{"formula": "In6Al2PtO8", "sg": "Fm-3m, cubic", "xc": "GGA-PBEsol", "incompressibility [GPa]": 142}
{"formula": "Zr4PtAg", "sg": "P4/mmm, tetragonal", "xc": "EAM (force field)", "incompressibility [GPa]": 119}
{"formula": "NiPd3Au3Al", "sg": "C2/c, monoclinic", "xc": "PET-OMat-S (machine-learned potential)", "incompressibility [GPa]": 153}
{"formula": "MgTl2ZnF6", "sg": "P4/mmm", "xc": "PET-MAD-S 1.6 (machine-learned potential)", "incompressibility [GPa]": 79}
{"formula": "RbBa2TaO5", "sg": "Immm, orthorhombic", "xc": "MACE-MPA-0 (machine-learned potential)", "incompressibility [GPa]": 71}
{"formula": "Ti2PtSi2", "sg": "P4/mbm, tetragonal", "xc": "GGA-PBEsol", "incompressibility [GPa]": 183}
{"formula": "Tl2Cu2SnSe4", "sg": "Fmm2, orthorhombic", "xc": "GGA-PBEsol", "incompressibility [GPa]": 37}
{"formula": "YSc3Al4O12", "sg": "Pm, monoclinic", "xc": "GGA-PBEsol", "incompressibility [GPa]": 215}
{"formula": "Sc2BiSbTe6", "sg": "Pm", "xc": "rVV10", "incompressibility [GPa]": 34}
{"formula": "IrCo3Ni", "sg": "Cm, monoclinic", "xc": "GGA-PBEsol", "incompressibility [GPa]": 251}
{"formula": "Ca2ScAg3", "sg": "P4/mmm", "xc": "PET-OMAD-S (machine-learned potential)", "incompressibility [GPa]": 51}
{"formula": "Y2Ir6B", "sg": "Fm-3m, cubic", "xc": "GGA-PBEsol", "incompressibility [GPa]": 246}